{"formula": "Co2LiZr2", "sg": "Immm, no. 71", "case": "uniaxially strained by -3% along [010]", "xc": "PBEsol+DMFT", "largest long-lived d-shell local moment in the paramagnetic state [Bohr magnetons]": 0.134, "max. instantaneous d moment [Bohr magnetons]": 1.431, "QP mass enhancement": 1.201}
{"formula": "CoPbRhTi", "sg": "F-43m, no. 216", "xc": "PBEsol+DMFT", "remark": "not the ground state", "largest long-lived d-shell local moment in the paramagnetic state [Bohr magnetons]": 1.238, "max. instantaneous d moment [Bohr magnetons]": 1.659}
{"formula": "CrFe3Se4", "sg": "P-43m, no. 215", "xc": "PBEsol+DMFT", "largest long-lived d-shell local moment in the paramagnetic state [Bohr magnetons]": 2.394, "max. instantaneous d moment [Bohr magnetons]": 2.666}
{"formula": "MnPt2Zr", "sg": "Pmmm, no. 47", "case": "-1% isotropic strain within the (001) plane", "xc": "PBEsol+DMFT", "remark": "not the ground state", "largest long-lived d-shell local moment in the paramagnetic state [Bohr magnetons]": 2.908, "max. instantaneous d moment [Bohr magnetons]": 3.227}
{"formula": "CoSi2V2", "sg": "P4/mbm, no. 127", "xc": "PBEsol+DMFT", "largest long-lived d-shell local moment in the paramagnetic state [Bohr magnetons]": 0.588, "max. instantaneous d moment [Bohr magnetons]": 1.966, "QP mass enhancement": 1.642}
{"formula": "AlCu2FeO4", "sg": "P-3m1, no. 164", "xc": "PBEsol+DMFT", "largest long-lived d-shell local moment in the paramagnetic state [Bohr magnetons]": 4.668, "max. instantaneous d moment [Bohr magnetons]": 4.699}
{"formula": "SrCaNi2O4", "sg": "I4/mmm", "xc": "PBEsol+DMFT", "largest long-lived d-shell local moment in the paramagnetic state [Bohr magnetons]": 1.785, "max. instantaneous d moment [Bohr magnetons]": 1.849}
{"formula": "antiperovskite Co4N", "case": "+0.75% isotropic strain within the (001) plane", "xc": "PBEsol+DMFT", "largest long-lived d-shell local moment in the paramagnetic state [Bohr magnetons]": 1.737, "max. instantaneous d moment [Bohr magnetons]": 1.921}